Calculated properties

tetragonal Hf1 Se1 Ta1 in P4/nmm by r2SCAN+rVV10 => shear modulus 53 GPa, Young's modulus (Y) 130 GPa
K2NdAs5O15 in Cc by r²SCAN => shear modulus 17 GPa, Young's modulus (Y) 44 GPa